orthorhombic BaZrTi2O7 (barium zirconium titanium oxide) (Imma, No. 74) by LDA => electron effective mass 0.82 m0
TaNbN2 (P3m1), at 5 GPa by revTPSS => theoretical VBM–CBM gap 0.00 eV
rhombohedral Na2TaNbO6 (sodium tantalum niobium oxide) (R3, No. 146), under biaxial strain of -0.75% in the (0001) plane by PBE => ΔE vs. the undeformed cell 1.325 meV atom⁻¹, mean in-plane stress (negative in compression) -2.137 GPa
Sc2V3Sn (P63/mmc) by PBE => maximum spin magnetic moment on a single atom 0.000 μ_B
HfSi2N4 (P21/m) by PBE (remark: doubtful: it includes the strain energy of another functional's geometry) => E_f -1.04 eV atom⁻¹
orthorhombic ordered Sn0.25Si0.75O2 (Cmmm, No. 65) by PBEsol => electron effective mass 0.35 m0
Li2PdSb (F-43m) by PBE => frequency of the lowest Γ-point optical mode (negative values denote imaginary frequencies) 125.3 cm^-1
trigonal HfVTiO6 (hafnium vanadium titanium oxide) (P3m1, No. 156), external pressure of 5 GPa by LDA => total magnetic moment per atom 0.11 μ_B/atom
orthorhombic AlB3N3As (Pmm2, No. 25) by PBE+D3(BJ) => mean atomic volume 17.5 Å^3/atom
hexagonal Na2BaSnO4 (sodium barium tin oxide) (P-6m2, No. 187) by MACE-MPA-0 (machine-learned potential) => mean atomic volume 18.2 Å^3/atom
FeMn2Ni3 (P4mm) by MACE-MPA-0 (machine-learned potential) => mean atomic volume 11.5 Å^3/atom
tetragonal CaCu2Ge2 (calcium copper germanide) (I4/mmm, No. 139) by LDA => E_f -0.44 eV atom⁻¹